First-principles data

Calculations on the (100) facet of Ca24PdSn3O30(O2) (space group P4mm) with r2SCAN yield a surface energy σ of 0.73 J/m².

With r2SCAN, we obtain for the (121) surface of TbLu3Fe4Si8 (space group Pm) (no spin) a surface energy σ of 1.64 J/m².

With r2SCAN, we obtain for the (010) facet of TaBe intermetallic (space group Cmcm) a surface energy σ of 2.84 J/m².

Calculations on a Hf3BN(011) slab (space group Pnma) with r2SCAN yield a surface energy σ of 2.47 J/m².

With r²SCAN+rVV10, we obtain for a Ba2InSb2F(012) slab (space group P212121) a surface energy σ of 0.62 J/m².

With r2SCAN, we obtain for the (112) facet of tantalum tungsten boride (TaWB2) (space group Pmc21) a surface energy σ of 3.01 J/m².

Calculations on a CuHfRuNb7O21(1-10) slab (space group P1) with r2SCAN (remark: may be polar) yield a surface energy σ of 0.80 J/m².

With r2SCAN, we obtain for the (110) facet of chromium vanadium oxide (CrV2O5) (space group Cmcm) a surface energy σ of 0.99 J/m².